First-principles data

PET-OMat-S (machine-learned potential) gives Fe5NiGa2 intermetallic in I4/mmm a volume of 12 Å³/atom. r2SCAN+D4 gives As4SiS8 in F-43m (at 2 GPa) a volume of 21 Å³/atom. revTPSS gives In2ZnHfN4 (indium zinc hafnium nitride) in Pm a mean electron effective mass of 0.13 m_e. Stillinger-Weber (force field) gives Zn5Se2Te3 in R3m a shear modulus (Hill average) of 28.07 GPa, a Young's modulus (Hill average) of 74.26 GPa, an elastic constant C11 of 122.1 GPa, an elastic constant C12 of 57.45 GPa, an elastic constant C13 of 44.04 GPa and an elastic constant C33 of 99.35 GPa.